{"formula": "amorphous InGaZnO4 of low density (4.75 g/cm³)", "case": "Zn atom (bonded to 4 O at 1.95 to 2.04 Å), defect-free, quenched sample 2", "xc": "DFT-r2SCAN", "remark": "such values missed their lab check; a learned potential made the glass", "C_Q (e²qQ/h) of ⁶⁷Zn [MHz]": -19.0, "η (EFG)": 0.63}
{"formula": "amorphous indium gallium zinc oxide with an atomic ratio of In:Ga:Zn = 1:1:2", "case": "Zn atom (bonded to 4 O at 1.90 to 2.07 Å), defect-free, quenched sample 6", "xc": "DFT-r2SCAN", "remark": "such values missed their lab check; a learned potential made the glass", "C_Q (e²qQ/h) of ⁶⁷Zn [MHz]": 19.5, "η (EFG)": 0.24}
{"formula": "amorphous indium gallium zinc oxide with an atomic ratio of In:Ga:Zn = 2:2:1", "case": "Zn atom (bonded to 4 O; 2.95 Å from the defect) at interstitial H (charge -1; as a hydroxyl; nearest metals Zn at 2.5 Å, Ga at 2.5 Å, In at 2.8 Å, Zn at 2.8 Å and In at 3.0 Å)", "xc": "LAK on r²SCAN geometries", "remark": "such values missed their lab check; a learned potential made the glass; metals trap two of the electrons, and in HSE06 such forms are almost never as stable as charge +1", "C_Q (e²qQ/h) of ⁶⁷Zn [MHz]": 13.4}
{"formula": "amorphous indium gallium zinc oxide with an atomic ratio of In:Ga:Zn = 2:1:1", "case": "Zn atom (bonded to 4 O at 1.87 to 2.04 Å), defect-free, quenched sample 6", "xc": "LAK on r²SCAN geometries", "remark": "such values missed their lab check; a learned potential made the glass; the sign means little, as η is near 1", "C_Q (e²qQ/h) of ⁶⁷Zn [MHz]": 18.0}
{"formula": "amorphous indium gallium zinc oxide with an atomic ratio of In:Ga:Zn = 10:1:1", "case": "Zn atom (bonded to 5 O; 3.59 Å from the defect) at interstitial H (charge -1; as H on metal; nearest metals In at 1.8 Å, In at 2.1 Å, In at 2.9 Å, In at 2.9 Å and In at 3.2 Å)", "xc": "DFT-r2SCAN", "remark": "such values missed their lab check; a learned potential made the glass; usually not the lowest form at this charge", "C_Q (e²qQ/h) of ⁶⁷Zn [MHz]": 21.6, "η (EFG)": 0.69}
{"formula": "amorphous indium gallium zinc oxide with an atomic ratio of In:Ga:Zn = 5:1:6", "case": "Zn atom (bonded to 5 O; to 4 O without the defect; 3.02 Å from the defect) at an O vacancy (charge +2; the missing O was bonded to 2 In and 2 Zn; nearest metals Zn at 2.0 Å, Zn at 2.4 Å, In at 2.4 Å, In at 2.7 Å and Zn at 3.0 Å)", "xc": "DFT-r2SCAN", "remark": "such values missed their lab check; a learned potential made the glass; the sign means little, as η is near 1", "C_Q (e²qQ/h) of ⁶⁷Zn [MHz]": -24.8, "η (EFG)": 0.92}
{"formula": "amorphous indium zinc oxide with an atomic In:Zn ratio of 1:2", "case": "Zn atom (bonded to 4 O at 1.94 to 2.13 Å), defect-free, quenched sample 1", "xc": "LAK on r²SCAN geometries", "remark": "such values missed their lab check; a learned potential made the glass", "C_Q (e²qQ/h) of ⁶⁷Zn [MHz]": 23.5}
{"formula": "amorphous indium gallium zinc oxide with an atomic ratio of In:Ga:Zn = 5:1:3", "case": "Zn atom (bonded to 4 O at 1.93 to 2.06 Å), defect-free, quenched sample 3", "xc": "LAK on r²SCAN geometries", "remark": "such values missed their lab check; a learned potential made the glass", "C_Q (e²qQ/h) of ⁶⁷Zn [MHz]": 10.2}
{"formula": "amorphous In-Ga-Zn oxide (In:Ga:Zn = 1:3:2)", "case": "Zn atom (bonded to 5 O; 3.94 Å from the defect) at an O vacancy holding one H (charge -1; as H on metal; the missing O was bonded to 1 In and 2 Ga; nearest metals Ga at 1.8 Å, Ga at 2.0 Å, Ga at 2.8 Å, In at 3.0 Å and Zn at 3.3 Å)", "xc": "LAK on r²SCAN geometries", "remark": "such values missed their lab check; a learned potential made the glass; metals trap two of the electrons, and in HSE06 such forms are almost never as stable as charge +1; includes a lasting rearrangement of the glass", "C_Q (e²qQ/h) of ⁶⁷Zn [MHz]": -14.1}
{"formula": "amorphous indium gallium zinc oxide with an atomic ratio of In:Ga:Zn = 1:3:6", "case": "Zn atom (bonded to 4 O; 2.48 Å from the defect) at an O vacancy (charge +2; the missing O was bonded to 1 Ga and 2 Zn; nearest metals Zn at 1.9 Å, Ga at 2.4 Å, Zn at 2.5 Å, Ga at 2.8 Å and Zn at 3.6 Å)", "xc": "HSE06 on r²SCAN geometries", "remark": "such values missed their lab check; a learned potential made the glass", "C_Q (e²qQ/h) of ⁶⁷Zn [MHz]": -43.3}
{"formula": "amorphous indium zinc oxide with an atomic In:Zn ratio of 1:3", "case": "Zn atom (bonded to 4 O; 3.18 Å from the defect) at interstitial H (charge -1; as H on metal; nearest metals Zn at 1.6 Å, Zn at 1.9 Å, In at 2.7 Å, Zn at 2.9 Å and Zn at 2.9 Å)", "xc": "LAK on r²SCAN geometries", "remark": "such values missed their lab check; a learned potential made the glass; usually not the lowest form at this charge; includes a lasting rearrangement of the glass", "C_Q (e²qQ/h) of ⁶⁷Zn [MHz]": 20.2}
{"formula": "amorphous In-Ga-Zn oxide (In:Ga:Zn = 2:1:2)", "case": "Zn atom (bonded to 4 O at 1.94 to 2.01 Å), defect-free, quenched sample 3", "xc": "LAK on r²SCAN geometries", "remark": "such values missed their lab check; a learned potential made the glass; the sign means little, as η is near 1", "C_Q (e²qQ/h) of ⁶⁷Zn [MHz]": -9.3}
{"formula": "amorphous indium zinc oxide with an atomic In:Zn ratio of 1:1", "case": "Zn atom (bonded to 4 O at 1.87 to 2.05 Å), defect-free, quenched sample 1", "xc": "LAK on r²SCAN geometries", "remark": "such values missed their lab check; a learned potential made the glass", "C_Q (e²qQ/h) of ⁶⁷Zn [MHz]": -21.3}
{"formula": "amorphous gallium zinc oxide with an atomic Ga:Zn ratio of 1:2", "case": "Zn atom (bonded to 4 O and 1 H; to 5 O without the defect; 1.66 Å from the defect) at an O vacancy holding one H (charge -1; as H on metal; the missing O was bonded to 2 Ga and 1 Zn; nearest metals Ga at 1.6 Å, Ga at 1.7 Å, Zn at 2.1 Å, Zn at 2.6 Å and Zn at 3.5 Å)", "xc": "DFT-r2SCAN", "remark": "such values missed their lab check; a learned potential made the glass; metals trap two of the electrons, and in HSE06 such forms are almost never as stable as charge +1", "C_Q (e²qQ/h) of ⁶⁷Zn [MHz]": 22.4, "η (EFG)": 0.42}
{"formula": "amorphous indium zinc oxide with an atomic In:Zn ratio of 1:5", "case": "Zn atom (bonded to 4 O; 3.89 Å from the defect) at an O vacancy holding two H (charge +2; as one H on metal and a hydroxyl; the missing O was bonded to 3 In; nearest metals In at 2.1 Å, In at 2.2 Å, In at 2.9 Å, Zn at 3.5 Å and In at 3.6 Å)", "xc": "LAK on r²SCAN geometries", "remark": "such values missed their lab check; a learned potential made the glass", "C_Q (e²qQ/h) of ⁶⁷Zn [MHz]": 23.1}
{"formula": "amorphous indium gallium zinc oxide with an atomic ratio of In:Ga:Zn = 1:1:4", "case": "Zn atom (bonded to 4 O; 3.38 Å from the defect) at an O vacancy holding one H (charge -1; as H on metal; the missing O was bonded to 1 Ga and 2 Zn; nearest metals Zn at 1.6 Å, Zn at 1.7 Å, Zn at 2.1 Å, Zn at 2.2 Å and Zn at 3.3 Å)", "xc": "DFT-r2SCAN", "remark": "such values missed their lab check; a learned potential made the glass; it may ionize in a larger cell; metals trap two of the electrons, and in HSE06 such forms are almost never as stable as charge +1; includes a lasting rearrangement of the glass", "C_Q (e²qQ/h) of ⁶⁷Zn [MHz]": 18.2, "η (EFG)": 0.70}
{"formula": "amorphous gallium zinc oxide with an atomic Ga:Zn ratio of 5:1", "case": "Zn atom (bonded to 4 O; to 5 O without the defect; 3.80 Å from the defect) at an O vacancy holding one H (charge +1; as H on metal; the missing O was bonded to 3 Ga; nearest metals Ga at 1.8 Å, Ga at 2.0 Å, Ga at 2.0 Å, Zn at 3.2 Å and Ga at 3.4 Å)", "xc": "HSE06 on r²SCAN geometries", "remark": "such values missed their lab check; a learned potential made the glass; includes a lasting rearrangement of the glass", "C_Q (e²qQ/h) of ⁶⁷Zn [MHz]": 24.0}
{"formula": "amorphous indium gallium zinc oxide with an atomic ratio of In:Ga:Zn = 4:1:1", "case": "Zn atom (bonded to 4 O; 3.67 Å from the defect) at an O vacancy (charge +2; the missing O was bonded to 3 In and 1 Ga; nearest metals Ga at 1.6 Å, In at 2.1 Å, In at 2.5 Å, In at 2.8 Å and In at 3.3 Å)", "xc": "DFT-r2SCAN", "remark": "such values missed their lab check; a learned potential made the glass", "C_Q (e²qQ/h) of ⁶⁷Zn [MHz]": 25.7, "η (EFG)": 0.61}
{"formula": "amorphous gallium zinc oxide with an atomic Ga:Zn ratio of 1:5", "case": "Zn atom (bonded to 4 O; 3.35 Å from the defect) at an O vacancy holding one H (charge -1; as H on metal; the missing O was bonded to 4 Zn; nearest metals Zn at 1.4 Å, Zn at 1.6 Å, Zn at 1.8 Å, Zn at 2.2 Å and Zn at 3.6 Å)", "xc": "DFT-r2SCAN", "remark": "such values missed their lab check; a learned potential made the glass; metals trap two of the electrons, and in HSE06 such forms are almost never as stable as charge +1", "C_Q (e²qQ/h) of ⁶⁷Zn [MHz]": 30.8, "η (EFG)": 0.17}
{"formula": "amorphous gallium zinc oxide with an atomic Ga:Zn ratio of 1:1", "case": "Zn atom (bonded to 5 O; 3.31 Å from the defect) at an O vacancy holding two H (charge 0; as two H on metals; the missing O was bonded to 2 Ga and 2 Zn; nearest metals Ga at 1.9 Å, Zn at 2.3 Å, Zn at 2.7 Å, Zn at 3.0 Å and Ga at 3.0 Å)", "xc": "LAK on r²SCAN geometries", "remark": "such values missed their lab check; a learned potential made the glass", "C_Q (e²qQ/h) of ⁶⁷Zn [MHz]": -13.8}
{"formula": "amorphous In-Ga-Zn oxide (In:Ga:Zn = 3:1:2)", "case": "Zn atom (bonded to 4 O; 3.63 Å from the defect) at an O vacancy holding two H (charge +2; as one H on metal and a hydroxyl; the missing O was bonded to 2 In and 1 Ga; nearest metals In at 2.1 Å, In at 2.4 Å, Ga at 2.4 Å, Ga at 3.2 Å and Zn at 3.5 Å)", "xc": "LAK on r²SCAN geometries", "remark": "such values missed their lab check; a learned potential made the glass", "C_Q (e²qQ/h) of ⁶⁷Zn [MHz]": 24.9}
{"formula": "amorphous indium gallium zinc oxide with an atomic ratio of In:Ga:Zn = 1:2:1", "case": "Zn atom (bonded to 4 O; 3.97 Å from the defect) at an O vacancy holding two H (charge 0; as two H on metals; the missing O was bonded to 1 In, 2 Ga and 1 Zn; nearest metals Ga at 1.8 Å, Ga at 2.1 Å, In at 2.1 Å, Zn at 2.6 Å and Zn at 3.6 Å)", "xc": "LAK on r²SCAN geometries", "remark": "such values missed their lab check; a learned potential made the glass", "C_Q (e²qQ/h) of ⁶⁷Zn [MHz]": 18.0}